amorphous In-Ga oxide (In:Ga = 1:1), defect-free, quenched sample 5
functional: LAK ΔSCF on r2SCAN geometries
remark: such values missed their lab check; a learned potential made the glass
change in mean BE(O 1s) − mean BE(In 3d) vs. crystalline In2O3: 0.14 eV
change in the average O 1s − Ga 2p binding energy difference relative to crystalline β-Ga2O3: -0.40 eV

amorphous InGaO_x (In/Ga = 1/2), no defects, quench #4
functional: LAK ΔSCF on r2SCAN geometries
remark: such values missed their lab check; a learned potential made the glass
change in mean BE(O 1s) − mean BE(In 3d) vs. crystalline In2O3: 0.16 eV
change in the average O 1s − Ga 2p binding energy difference relative to crystalline β-Ga2O3: -0.28 eV